Calculated properties

an isolated pair of neutral Cs and Pt atoms, lowest electronic state found, head-on collision, by centre-of-mass energy; scalar-relativistic PBE0 (remark: not checked against measurements); classical turning point at 300 eV 1.030 Å; classical turning point at 1000 eV 0.774 Å; classical turning point at 3000 eV 0.570 Å
isolated neutral B–Re atom pair, energies in the center-of-mass system, collision at zero impact parameter, lowest state found; scalar-relativistic MP2 (remark: not checked against measurements; lacks spin-orbit coupling, which matters here); classical turning point at 1 eV 1.404 Å; classical turning point at 3 eV 1.348 Å; classical turning point at 10 eV 1.223 Å; classical turning point at 30 eV 1.050 Å; classical turning point at 100 eV 0.820 Å; classical turning point at 300 eV 0.615 Å
isolated neutral Ga–Hf atom pair, energies in the center-of-mass system, collision at zero impact parameter, lowest state found; scalar-relativistic PBE0 (remark: not checked against measurements); classical turning point at 300 eV 0.877 Å; classical turning point at 1000 eV 0.656 Å; classical turning point at 3000 eV 0.4808 Å
an isolated pair of neutral N and Br atoms, lowest electronic state found, head-on collision, by centre-of-mass energy; scalar-relativistic MP2 (remark: not checked against measurements; less sure, as one determinant describes the pair poorly); classical turning point at 1000 eV 0.3987 Å; classical turning point at 3000 eV 0.2519 Å